{"formula": "RhCl3 + H2S → RhH(SH)Cl3 (gas phase, oxidative addition)", "xc": "ωB97X-D3(BJ)", "remark": "a species has a lower, rearranged form", "S-H distance (broken bond, in the product) [Å]": 2.69, "S-H Mayer bond order (broken bond, in the product)": 0.00, "Rh-S distance (new bond in the product) [Å]": 2.31, "Rh-S Mayer bond order (new bond in the product)": 0.74, "Rh-H distance (new bond in the product) [Å]": 1.48, "Rh-H Mayer bond order (new bond in the product)": 0.92}
{"formula": "PtCl2(CO)2 + H2S → PtH(SH)Cl2(CO)2 (gas phase, oxidative addition)", "xc": "ωB97X-D3(BJ)", "S-H distance (broken bond, in the product) [Å]": 2.63, "S-H Mayer bond order (broken bond, in the product)": 0.06, "Pt-S distance (new bond in the product) [Å]": 2.31, "Pt-S Mayer bond order (new bond in the product)": 0.91, "Pt-H distance (new bond in the product) [Å]": 1.53, "Pt-H Mayer bond order (new bond in the product)": 0.83}